Simulation summary

CdMn₅S [P4/mmm]; r²SCAN; magnetization M 0.00 μB per atom
MoN₂W [P3m1], ordered P3m1 structure with 6% unlike-atom pairs; PBE+SOC; electronic DOS in a window of about ±0.4 eV centered on the Fermi energy 0.391 states/eV per atom
CdHgI₄ [P4̄m2], under biaxial strain of -0.75% in the (001) plane; PBE+D3(BJ); softest optical mode frequency at q = 0 (negative if unstable) 15.85 cm⁻¹
cubic perovskite O₃SnSr; PET-MAD-S 1.6 (machine-learned potential); Hill shear modulus 102.0 GPa; VRH-averaged elastic modulus E 252.4 GPa; C11 322.2 GPa; C12 79.59 GPa; C44 90.76 GPa; Hill-averaged Poisson ratio 0.238
Se₄SnZr, two-dimensional (2D) nanosheet; vdW-DF2; work function Φ 6.11 eV
Ge₃N₈Si₃ [R3]; GGA-PBE; bulk modulus K 218 GPa
TiNbCo3Al3 [P-4m2]; PET-OMat-S (machine-learned potential); E_form -0.28 eV atom⁻¹
Hg₂SeTe [P3m1]; LDA (remark: doubtful); C44 11.37 GPa; Hill-averaged Poisson ratio 0.386; longitudinal wave speed c_L in a polycrystal 2.882 km s⁻¹; transverse sound velocity v_t of the polycrystalline aggregate 1.244 km s⁻¹; θ_D^el 133.5 K